First-principles data

compound	case	method	remark	log₁₀[k∞(100 °C)/(cm³ molec⁻¹ s⁻¹)]	log₁₀[k∞(200 °C)/(cm³ molec⁻¹ s⁻¹)]	log₁₀[k∞(300 °C)/(cm³ molec⁻¹ s⁻¹)]	log₁₀[k∞(400 °C)/(cm³ molec⁻¹ s⁻¹)]
the gas-phase reaction Hf(MeCp)2(CH3)2 + cyclo[CH2SiH2CH2SiH2] → Hf(CH2SiH2CH2SiH2CH3)(MeCp)2(CH3)	second reactant: a molecular model of a carbosilane ring of two Si; surface modeled: a low-k organosilicate	transition-state theory with Eckart tunneling on ωB97M-V//ωB97X-D3(BJ)	not checked against measurements; another of the model's groups binds in the highest saddle, which may lie too low	-39.5	-34.8	-31.8	-29.7
gas-phase reaction HF + SiH(OSiH3)3 → H2 + SiF(OSiH3)3	second reactant: a molecular model of a hydride; surface modeled: silica	transition-state theory with Eckart tunneling on PW6B95-D3(BJ)//ωB97X-D3(BJ)	not checked against measurements	-29.0	-25.6	-23.4	-21.8
the gas-phase ligand exchange RuCl2(CO)3 + AlH3 → RuHCl(CO)3 + AlH2Cl	-	transition-state theory with Eckart tunneling on r2SCAN-D4//ωB97X-D3(BJ)	not checked against measurements; in ωB97M-V at 300 °C it's limited by collisions, so only an upper bound; overstated, as the saddle lies below the reactants; the pair may be trapped as a complex	-9.4	-9.3	-9.3	-9.2
gas-phase reaction HfCpCl3 + SiF(OSiH3)3 → HfCpCl2F + SiCl(OSiH3)3	second reactant: a molecular model of a fluoride; surface modeled: silica	transition-state theory with Eckart tunneling on ωB97M-V//ωB97X-D3(BJ)	not checked against measurements; another of the model's groups binds in the highest saddle, which may lie too low	-25.5	-23.9	-22.9	-22.1